crystal & space group & case & theory & remark & result \\
\hline
3C-SiC & - & interstitial palladium atom, using elemental reference phases for the atomic chemical potentials & HSE06 hybrid DFT & a lower state may be missing; a hybrid suits this metal reservoir poorly; not checked against measurements & ΔH$_{f}$ (E$_{F}$ = E$_{VBM}$ + E$_{g}$/2) 7.20 eV; thermodynamically stable charge state at E$_{F}$ = E$_{VBM}$ + E$_{g}$/2 0.00 e; E$_{form}$ at the VBM (q = +2) 6.00 eV; E$_{form}$ at the VBM (q = +1) 6.31 eV; E$_{form}$ at the VBM (q = 0) 7.20 eV \\
AlIn$_{3}$As$_{4}$ & P$\bar{4}$3m & hafnium dopant on an aluminum site, atomically ordered alloy, each species in equilibrium with its pure elemental phase & rev-vdW-DF2 with HSE06 band edges & not checked against measurements & ΔH$_{f}$ (E$_{F}$ = E$_{VBM}$ + E$_{g}$/2) 0.42 eV; thermodynamically stable charge state at E$_{F}$ = E$_{VBM}$ + E$_{g}$/2 1 e \\
ferroelectric TaLiO$_{3}$ & - & hafnium dopant on a tantalum site, using elemental reference phases for the atomic chemical potentials & rev-vdW-DF2 with HSE06 band edges & not checked against measurements & ΔH$_{f}$ (E$_{F}$ = E$_{VBM}$ + E$_{g}$/2) -0.30 eV; thermodynamically stable charge state at E$_{F}$ = E$_{VBM}$ + E$_{g}$/2 -1 e \\
bixbyite In$_{2}$O$_{3}$ & Ia$\bar{3}$ & rhodium dopant on an indium site, at the 8a Wyckoff position, CN = 6 (O), d$_{avg}$ = 2.18 Å, Δμ$_{i}$ = 0 for all exchanged species, referenced to the pure elements & r2SCAN with HSE06 band edges & not checked against measurements & ΔH$_{f}$ (E$_{F}$ = E$_{VBM}$ + E$_{g}$/2) 2.08 eV; thermodynamically stable charge state at E$_{F}$ = E$_{VBM}$ + E$_{g}$/2 1 e \\
HfZrO4 & P21 & Al on Zr's site, an ordered alloy, with the pure elements as reservoirs & rev-vdW-DF2 with HSE06 band edges & not checked against measurements & ΔH$_{f}$ (E$_{F}$ = E$_{VBM}$ + E$_{g}$/2) 3.06 eV; thermodynamically stable charge state at E$_{F}$ = E$_{VBM}$ + E$_{g}$/2 -1 e \\
GeSi$_{3}$ & P$\bar{4}$m2 & phosphorus dopant on a silicon site, ordered alloy, host site 1c (4 × Si, ⟨d⟩ = 2.36 Å), μ$_{i}$ = μ$_{i}$(pure element) & r2SCAN with HSE06 band edges & not checked against measurements & ΔH$_{f}$ (E$_{F}$ = E$_{VBM}$ + E$_{g}$/2) -0.04 eV; thermodynamically stable charge state at E$_{F}$ = E$_{VBM}$ + E$_{g}$/2 1 e \\
2H-AlN & - & antimony dopant on an aluminum site, using elemental reference phases for the atomic chemical potentials & r2SCAN with HSE06 band edges & an unsure finite-size correction; not checked against measurements & ΔH$_{f}$ (E$_{F}$ = E$_{VBM}$ + E$_{g}$/2) 6.54 eV; thermodynamically stable charge state at E$_{F}$ = E$_{VBM}$ + E$_{g}$/2 2 e \\
CuAu-ordered AlGaAs$_{2}$ & P$\bar{4}$m2 & nitrogen dopant on an arsenic site, atomically ordered alloy, each species in equilibrium with its pure elemental phase & rev-vdW-DF2 with HSE06 band edges & not checked against measurements & ΔH$_{f}$ (E$_{F}$ = E$_{VBM}$ + E$_{g}$/2) 0.18 eV; thermodynamically stable charge state at E$_{F}$ = E$_{VBM}$ + E$_{g}$/2 0.00 e \\
cubic ZnSe & - & yttrium dopant on a zinc site, using elemental reference phases for the atomic chemical potentials & rev-vdW-DF2 with HSE06 band edges & not checked against measurements & ΔH$_{f}$ (E$_{F}$ = E$_{VBM}$ + E$_{g}$/2) -1.56 eV; thermodynamically stable charge state at E$_{F}$ = E$_{VBM}$ + E$_{g}$/2 1 e \\
zincblende CdS & - & zinc dopant on a cadmium site, using elemental reference phases for the atomic chemical potentials & r2SCAN with HSE06 band edges & not checked against measurements & ΔH$_{f}$ (E$_{F}$ = E$_{VBM}$ + E$_{g}$/2) -0.23 eV; thermodynamically stable charge state at E$_{F}$ = E$_{VBM}$ + E$_{g}$/2 0.00 e \\
monoclinic ZrO$_{2}$ & - & palladium dopant on a zirconium site, using elemental reference phases for the atomic chemical potentials & r2SCAN with HSE06 band edges & not checked against measurements & ΔH$_{f}$ (E$_{F}$ = E$_{VBM}$ + E$_{g}$/2) 10.73 eV; thermodynamically stable charge state at E$_{F}$ = E$_{VBM}$ + E$_{g}$/2 -2 e \\
diamond-cubic Ge & Fd-3m & Re on Ge's site, with the pure elements as reservoirs & r2SCAN with HSE06 band edges & an unsure finite-size correction; not checked against measurements & ΔH$_{f}$ (E$_{F}$ = E$_{VBM}$ + E$_{g}$/2) 2.67 eV; thermodynamically stable charge state at E$_{F}$ = E$_{VBM}$ + E$_{g}$/2 -1 e \\
cristobalite-like GeSe$_{2}$ & I$\bar{4}$2d & gadolinium dopant on a germanium site, using elemental reference phases for the atomic chemical potentials & rev-vdW-DF2 with HSE06 band edges & not converged with the cell's size; the guest's 4f shell is frozen; not checked against measurements & ΔH$_{f}$ (E$_{F}$ = E$_{VBM}$ + E$_{g}$/2) -2.31 eV; thermodynamically stable charge state at E$_{F}$ = E$_{VBM}$ + E$_{g}$/2 -1 e \\
beta-Ga$_{2}$O$_{3}$ & - & interstitial fluorine atom, using elemental reference phases for the atomic chemical potentials & rev-vdW-DF2 with HSE06 band edges & a lower state may be missing; not checked against measurements & ΔH$_{f}$ (E$_{F}$ = E$_{VBM}$ + E$_{g}$/2) 0.32 eV; thermodynamically stable charge state at E$_{F}$ = E$_{VBM}$ + E$_{g}$/2 -1 e \\
WO3 & P21/c & interstitial Na, with the pure elements as reservoirs & rev-vdW-DF2 with HSE06 band edges & a lower state may be missing; not checked against measurements & ΔH$_{f}$ (E$_{F}$ = E$_{VBM}$ + E$_{g}$/2) -3.63 eV; thermodynamically stable charge state at E$_{F}$ = E$_{VBM}$ + E$_{g}$/2 1 e \\
wurtzite GaN & P6$_{3}$mc & cadmium dopant on a gallium site, using elemental reference phases for the atomic chemical potentials & HSE06 hybrid DFT & not checked against measurements & ΔH$_{f}$ (E$_{F}$ = E$_{VBM}$ + E$_{g}$/2) 3.44 eV; thermodynamically stable charge state at E$_{F}$ = E$_{VBM}$ + E$_{g}$/2 -1 e; E$_{form}$ at the VBM (q = 0) 4.54 eV; E$_{form}$ at the VBM (q = -1) 5.04 eV \\
MgO & Fm-3m & Se on O's site, with the pure elements as reservoirs & HSE06 hybrid DFT & not checked against measurements & ΔH$_{f}$ (E$_{F}$ = E$_{VBM}$ + E$_{g}$/2) 7.28 eV; thermodynamically stable charge state at E$_{F}$ = E$_{VBM}$ + E$_{g}$/2 0.00 e; E$_{form}$ at the VBM (q = +4) 4.59 eV; E$_{form}$ at the VBM (q = +1) 6.23 eV; E$_{form}$ at the VBM (q = 0) 7.28 eV \\
BN & F$\bar{4}$3m & zirconium dopant on a boron site, using elemental reference phases for the atomic chemical potentials & rev-vdW-DF2 with HSE06 band edges & not converged with the cell's size; not checked against measurements & ΔH$_{f}$ (E$_{F}$ = E$_{VBM}$ + E$_{g}$/2) 8.79 eV; thermodynamically stable charge state at E$_{F}$ = E$_{VBM}$ + E$_{g}$/2 1 e \\
romarchite (SnO) & - & rhodium dopant on a tin site, using elemental reference phases for the atomic chemical potentials & r2SCAN+rVV10 with HSE06 band edges & an unsure finite-size correction; not checked against measurements & ΔH$_{f}$ (E$_{F}$ = E$_{VBM}$ + E$_{g}$/2) 2.87 eV; thermodynamically stable charge state at E$_{F}$ = E$_{VBM}$ + E$_{g}$/2 0.00 e \\
B4 ZnO & - & scandium dopant on a zinc site, using elemental reference phases for the atomic chemical potentials & rev-vdW-DF2 with HSE06 band edges & not checked against measurements & ΔH$_{f}$ (E$_{F}$ = E$_{VBM}$ + E$_{g}$/2) -5.25 eV; thermodynamically stable charge state at E$_{F}$ = E$_{VBM}$ + E$_{g}$/2 1 e \\
wurtzite InN & P6$_{3}$mc & lanthanum dopant on an indium site, using elemental reference phases for the atomic chemical potentials & r2SCAN with HSE06 band edges & an unsure finite-size correction; not checked against measurements & ΔH$_{f}$ (E$_{F}$ = E$_{VBM}$ + E$_{g}$/2) -2.29 eV; thermodynamically stable charge state at E$_{F}$ = E$_{VBM}$ + E$_{g}$/2 0.00 e \\
2H-WS$_{2}$ & - & interstitial gold atom, using elemental reference phases for the atomic chemical potentials & r2SCAN+rVV10 with HSE06 band edges & a lower state may be missing; not checked against measurements & ΔH$_{f}$ (E$_{F}$ = E$_{VBM}$ + E$_{g}$/2) 3.02 eV; thermodynamically stable charge state at E$_{F}$ = E$_{VBM}$ + E$_{g}$/2 1 e \\
Cu$_{2}$O & Pn$\bar{3}$m & interstitial ruthenium atom, using elemental reference phases for the atomic chemical potentials & rev-vdW-DF2 with HSE06 band edges & a lower state may be missing; the guest may have taken a host atom's site; not checked against measurements & ΔH$_{f}$ (E$_{F}$ = E$_{VBM}$ + E$_{g}$/2) 3.98 eV; thermodynamically stable charge state at E$_{F}$ = E$_{VBM}$ + E$_{g}$/2 0.00 e \\
beta-Si$_{3}$N$_{4}$ & - & zirconium dopant on a silicon site, using elemental reference phases for the atomic chemical potentials & HSE06 hybrid DFT & a hybrid suits this metal reservoir poorly; not checked against measurements & ΔH$_{f}$ (E$_{F}$ = E$_{VBM}$ + E$_{g}$/2) 0.79 eV; thermodynamically stable charge state at E$_{F}$ = E$_{VBM}$ + E$_{g}$/2 0.00 e; E$_{form}$ at the VBM (q = 0) 0.79 eV; E$_{form}$ at the VBM (q = -1) 5.27 eV; E$_{form}$ at the VBM (q = -2) 10.36 eV; E$_{form}$ at the VBM (q = -4) 21.23 eV \\